Calculated properties

Q: What does harmonic transition-state theory on r²SCAN+rVV10//rev-vdW-DF2 give for the reaction Ir(hfac)(CO)2* → Ir(CO)2* + hfac* on Ir(211) precovered with 7.7 CO per nm² (1.82 nm² cell, hfac: hexafluoroacetylacetonate) (remark: the same calculation in rev-vdW-DF2 missed its lab check on clean surfaces' barriers; it may split as it lands; only an estimate, as no saddle converged; may be too fast, as any rise to the separated fragments isn't counted)?
A: The log10 of the rate constant of the forward reaction in s⁻¹ at 200 °C is 9.2, the log10 of the rate constant of the forward reaction in s⁻¹ at 300 °C is 10.0 and the log10 of the rate constant of the forward reaction in s⁻¹ at 400 °C is 10.5.